DFT results

Na₂Li₂SnO₄ in C2/m by DFT (PBEsol) (remark: doubtful) → direction-averaged hole mass mh (harmonic mean) 1.641 mₑ
ordered Cs₀.₅Rb₀.₅CdAs in P4mm by r2SCAN meta-GGA → direction-averaged hole mass mh (harmonic mean) 0.446 mₑ